{"compound": "Ti2AlO5", "space_group": "Cmcm", "system": "(001) surface, 14.5 Å film", "method": "DFT (LDA)", "work function φ [eV]": 3.24}
{"compound": "trigonal Hf1 S6 Ta1 Zr1", "space_group": "P312, no. 149", "system": "2D sheet, 2 layers", "method": "HSE12s", "work function φ [eV]": 5.29}
{"compound": "Mg2Au3Bi", "space_group": "P4/mmm", "system": "(101) surface, 9.5 Å film", "method": "DFT-r2SCAN", "work function φ [eV]": 3.94}
{"compound": "(100)-oriented orthorhombic Au1 Ca1 In1 surface", "space_group": "Pnma, no. 62", "system": "7.3 Å film", "method": "r2SCAN+D4", "work function φ [eV]": 2.79}
{"compound": "(101)-oriented tetragonal Ba1 La2 Mg3 surface", "space_group": "P4/mmm, no. 123", "system": "11.4 Å film", "method": "DFT-PBEsol", "work function φ [eV]": 2.92}
{"compound": "IrRhCoAl3", "space_group": "P4mm", "system": "(110) surface, 8.3 Å film", "method": "DFT-HSE06", "remark": "doubtful", "work function φ [eV]": 4.87}
{"compound": "(100)-oriented tetragonal Co4 Ga1 Mn3 surface", "space_group": "I4/mmm, no. 139", "system": "9.9 Å film", "method": "HSEsol", "work function φ [eV]": 4.50}
{"compound": "(11-20)-oriented trigonal Ni1 Pd1 surface", "space_group": "P3m1, no. 156", "system": "6.6 Å film", "method": "DFT-HSE06", "work function φ [eV]": 4.46}
{"compound": "(010)-oriented orthorhombic Ag1 Ba1 surface", "space_group": "Pnma, no. 62", "system": "7.3 Å film", "method": "DFT (LDA)", "work function φ [eV]": 2.73}
{"compound": "(010)-oriented orthorhombic Ge1 Pt1 Te1 surface", "space_group": "Pca21, no. 29", "system": "12.6 Å film", "method": "DFT-PBEsol", "remark": "doubtful", "work function φ [eV]": 4.87}
{"compound": "(100)-oriented tetragonal Ga1 Hf1 V1 surface", "space_group": "P4/nmm, no. 129", "system": "7.4 Å film", "method": "DFT-HSE06", "work function φ [eV]": 3.78}
{"compound": "(100)-oriented orthorhombic Au2 Cu1 surface", "space_group": "Pnma, no. 62", "system": "8.3 Å film", "method": "DFT-HSE06", "remark": "doubtful", "work function φ [eV]": 4.71}
{"compound": "(11-20)-oriented 211 MAX phase Hf2AlC surface", "system": "8.1 Å film", "method": "vdW-DF3-opt2", "work function φ [eV]": 3.56}
{"compound": "In1 Pt2 Ti2", "system": "slab model of the (100) surface, about 7 Å thick (on the ordered crystal's own axes), with Au for the outermost Pt", "method": "HSEsol", "work function φ [eV]": 4.56}
{"compound": "Pt1 Te1 Y2", "system": "slab model of the (11-20) surface, about 12 Å thick (on the ordered crystal's own axes), with Pd for the outermost Pt", "method": "DFT-r2SCAN", "work function φ [eV]": 3.33}
{"compound": "(111)-oriented cubic Al2 B1 Ir6 surface", "space_group": "Fm-3m, no. 225", "system": "13.6 Å film", "method": "DFT-HSE06", "work function φ [eV]": 5.29}
{"compound": "MgNi2In", "system": "(10-10) film, about 11 Å thick (on the ordered crystal's own axes), with Al for the outermost In", "method": "DFT-PBEsol", "work function φ [eV]": 4.52}
{"compound": "Ti4AuInC2", "space_group": "P-6m2", "system": "(11-20) surface, 7.7 Å film", "method": "r2SCAN+SOC", "work function φ [eV]": 3.53}
{"compound": "(110)-oriented orthorhombic Au6 Mg1 Pd1 surface", "space_group": "Fmmm, no. 69", "system": "11.7 Å film", "method": "DFT-HSE06", "work function φ [eV]": 4.84}
{"compound": "(010)-oriented monoclinic Ag1 Al6 Cu2 Ni1 surface", "space_group": "Cm, no. 8", "system": "6.2 Å film", "method": "DFT-HSE06", "work function φ [eV]": 4.60}
{"compound": "(10-10)-oriented trigonal Hf2 N3 Sc1 surface", "space_group": "P-3m1, no. 164", "system": "13.7 Å film", "method": "DFT-PBEsol", "work function φ [eV]": 4.18}
{"compound": "Ti3Sn", "space_group": "I4/mmm", "system": "(100) surface, 4.0 Å film", "method": "r2SCAN+D3(BJ)", "work function φ [eV]": 3.96}
{"compound": "(110)-oriented tetragonal Au1 Ta8 surface", "space_group": "I4/mmm, no. 139", "system": "6.8 Å film", "method": "DFT-r2SCAN", "work function φ [eV]": 4.74}
{"compound": "YAuCuSi2", "system": "(100) film, about 10 Å thick", "method": "DFT-PBEsol", "work function φ [eV]": 4.26}
{"compound": "ScPd5Ag2", "space_group": "I4/mmm", "system": "(100) surface, 9.9 Å film", "method": "DFT-HSE06", "work function φ [eV]": 4.51}
{"compound": "Lu2Ni2In", "space_group": "P4/mbm", "system": "(100) surface, 10.8 Å film", "method": "DFT-PBEsol", "work function φ [eV]": 3.27}
{"compound": "(100)-oriented tetragonal Rh1 Sn2 Sr1 Zn1 surface", "space_group": "P4/nmm, no. 129", "system": "4.6 Å film", "method": "WC", "work function φ [eV]": 3.44}
{"compound": "(110)-oriented orthorhombic B1 Ru3 surface", "space_group": "Cmcm, no. 63", "system": "13.3 Å film", "method": "optB88-vdW", "work function φ [eV]": 4.71}
{"compound": "(10-10)-oriented hexagonal As1 Ta1 surface", "space_group": "P63/mmc, no. 194", "system": "17.3 Å film", "method": "DFT-r2SCAN", "work function φ [eV]": 4.43}
{"compound": "RuNi4Al5", "space_group": "C2/m", "system": "(100) surface, 17.8 Å film", "method": "DFT-PBEsol", "work function φ [eV]": 4.43}
{"compound": "(100)-oriented tetragonal Ir2 Pt1 surface", "space_group": "I4/mmm, no. 139", "system": "5.5 Å film", "method": "HSEsol+SOC", "work function φ [eV]": 5.24}
{"compound": "(110)-oriented monoclinic C1 Hf5 N4 surface", "space_group": "C2/m, no. 12", "system": "12.1 Å film", "method": "MGGAC", "work function φ [eV]": 3.58}